Simulation summary

CsSnSb (P3m1), Te substituting for Sb, 1 in 9 by LDA => computed occupied-unoccupied gap 0.000 eV
copper(I) tetrathiophosphate (#31), Se dopant on a S site (SeS) (site 1 of 3), 1 out of 16 by SevenNet-l3i5+D3(BJ) (machine-learned potential) => substitution energy E_sub 0.6 eV
BaSrHfZrO6 (F-43m) by LDA => volume 14 Å³/atom
Y4SiAsS2 (P2/m), Sn substituting for Si, 1 in 4 by HSE06 => electronic DOS in a window of about ±0.4 eV centered on the Fermi energy 0.192 states/eV per atom
PtPdTe2Se2 (#14), (010) slab, 6.5 Å thick film by r2SCAN => electron affinity (EA) 5.1 eV
La2Pd4Al3Si (#115), neutral antisite Al on the La sublattice (AlLa), 30-atom host supercell by HISS => electronic DOS in a window of about ±0.4 eV centered on the Fermi energy 0.434 states/eV per atom
hcp Co (P63/mmc), Hf substituting for Co, 1 in 36 by PBEsol => electronic DOS in a window of about ±0.4 eV centered on the Fermi energy 0.997 states/eV per atom, electron spin polarization in an energy window around EF -47.66 %, maximum local spin moment 1.681 μB
Ti2NbB4 (Immm), neutral Ti vacancy, 35-atom cell by HSE06 => electronic DOS in a window of about ±0.4 eV centered on the Fermi energy 0.254 states/eV per atom